DFT results

Compound; Symmetry; Theory; Result
BaZnOS; P6₃mc; r²SCAN; E_form -2.00 eV/atom
NiAuSn; I4/mmm; PBEsol+DMFT; "max. long-lived d moment (PM state) 0.115 μ_B; largest unscreened (instantaneous) d-shell local moment 0.968 μ_B; mass enhancement factor 1.368"
NaBaSrO₆I; F-43m; MACE-MPA-0 (machine-learned potential); bulk modulus 78 GPa
V₃Nb₅; P4/mmm; HSE; electronic density of states near the Fermi level (within about 0.2 eV) 1.315 states/eV per atom